Calculated properties

- hexagonal Ta2ZrC in No. 194: PET-OMat-S (machine-learned potential) formation energy -0.36 eV/atom